First-principles data

When yttrium-doped wurtzite Al₀.₇₅Sc₀.₂₅N (8.33% of cation sites) ((0001) film, in-plane biaxial strain +2%, a single quasi-random Al₃₂Sc₁₂Y₄N₄₈ configuration) is calculated with LDA (remark: not checked against measurements), the static k value perpendicular to the c-axis at fixed strain is 10.36 and the static k value along c at fixed strain is 15.91.

When (Zn, Sn)-codoped w-GaN with Zn on 4.17% and Sn on 4.17% of cation sites (zero stress, one Ga₄₄Zn₂Sn₂N₄₈ special quasirandom structure (SQS)) is calculated with HSE06 (remark: not checked against measurements), the static k value perpendicular to the c-axis at fixed strain is 9.48 and the static k value along c at fixed strain is 10.56.

When wurtzite GaN with Nd on 8.33% of the cation sites (stress-free, one quasi-random Ga44Nd4N48 cell) is calculated with HSE06 (remark: not checked against measurements), the static k value perpendicular to the c-axis at fixed strain is 10.18 and the static k value along c at fixed strain is 11.59.

We ran LDA on wurtzite AlN with Gd on 33.3% of the cation sites ((0001) film at 0% biaxial strain, one quasi-random Al32Gd16N48 cell) (remark: not checked against measurements) and found that its static k value perpendicular to the c-axis at fixed strain is 11.20 and its static k value along c at fixed strain is 14.17.

When boron-doped wurtzite GaN (16.7% of cation sites) ((0001) film, in-plane biaxial strain 0%, a single quasi-random Ga₄₀B₈N₄₈ configuration) is calculated with r2SCAN (remark: not checked against measurements), the static k value perpendicular to the c-axis at fixed strain is 10.04 and the static k value along c at fixed strain is 11.77.

We ran r2SCAN+rVV10 on strontium-doped wurtzite Zn₀.₆₇Mg₀.₃₃O (8.33% of cation sites) (zero stress, one Zn₂₈Mg₁₆Sr₄O₄₈ special quasirandom structure (SQS)) (remark: not checked against measurements) and found that its static k value perpendicular to the c-axis at fixed strain is 7.60 and its static k value along c at fixed strain is 8.82.

We ran PBEsol on (Mg, Hf)-codoped w-GaN with Mg on 16.7% and Hf on 16.7% of cation sites ((0001) film, in-plane biaxial strain -2%, a single quasi-random Ga₃₂Mg₈Hf₈N₄₈ configuration) (remark: not checked against measurements) and found that its static k value perpendicular to the c-axis at fixed strain is 10.46 and its static k value along c at fixed strain is 12.16.

When yttrium-doped wurtzite Al₀.₆₇Sc₀.₃₃N (8.33% of cation sites) ((0001) film, in-plane biaxial strain -1%, a single quasi-random Al₂₈Sc₁₆Y₄N₄₈ configuration) is calculated with LDA (remark: not checked against measurements), the static k value perpendicular to the c-axis at fixed strain is 10.41 and the static k value along c at fixed strain is 14.05.